{"formula": "hydroxylated rutile SnO2(110), with 4.7 terminal OH and 4.7 bridging OH per nm²", "case": "reaction O-Ga(NMe2)2* + H2O → O-Ga(NMe2)(OH)* + HNMe2 (co-reactant's ligand exchange; following O-H* + Ga(NMe2)3 → O-Ga(NMe2)2* + HNMe2; the grafted Ga is bonded to one O and one OH of the surface), 1.29 nm² cell", "xc": "r2SCAN+rVV10", "remark": "sensitive to the slab's thickness; the reference surface relaxed to a lower form; the starting surface has a lower form; the surface rearranged as it relaxed", "R(Ga-O) in the transition-state geometry, new bond [Å]": 1.89, "R(H-O) in the transition-state geometry, new bond [Å]": 1.20, "R(H-N) in the transition-state geometry, new bond [Å]": 1.73, "R(O-H) in the transition-state geometry, shorter of the two bonds broken [Å]": 1.03, "transition-state interatomic distance of the O–H bond broken in the reaction, larger of two values [Å]": 1.25, "TS bond length of the Ga–N bond that is cleaved [Å]": 1.91}